{"formula": "1T-TaS₂", "sg": "P3̄m1", "xc": "vdW-DF-cx", "density of states within about 0.4 eV of the Fermi level [states/eV per atom]": 0.462}
{"formula": "HfWTi₂O₈", "sg": "P4̄m2", "xc": "TM", "density of states within about 0.4 eV of the Fermi level [states/eV per atom]": 0.231}
{"formula": "Sr₂AgCu₃As₄", "sg": "P4̄m2", "xc": "r2SCAN+D3(BJ)", "density of states within about 0.4 eV of the Fermi level [states/eV per atom]": 0.320}
{"formula": "Zr₆Bi₂As", "sg": "P31m", "case": "Hf replacing Zr (11-fold site), 1/18 substitution", "xc": "HSE06", "density of states within about 0.4 eV of the Fermi level [states/eV per atom]": 0.590}
{"formula": "CrRh", "sg": "P4/mmm", "case": "Pd substituting for Rh, 1 in 16", "xc": "HSE06", "density of states within about 0.4 eV of the Fermi level [states/eV per atom]": 0.506}
{"formula": "Mg6IrBi2", "sg": "P31m", "xc": "HSE06", "density of states within about 0.4 eV of the Fermi level [states/eV per atom]": 0.277}
{"formula": "Mg₄Pd₂GaAl", "sg": "P6̄m2", "case": "In replacing Pd (next to 3 Al and 8 Mg), 1/8 substitution", "xc": "vdW-DF3-opt2", "remark": "doubtful", "density of states within about 0.4 eV of the Fermi level [states/eV per atom]": 0.253}
{"formula": "Zr5Si3", "sg": "Fmmm", "case": "Ga substituting for Si (9-fold site), 1 in 12", "xc": "LDA", "density of states within about 0.4 eV of the Fermi level [states/eV per atom]": 0.983}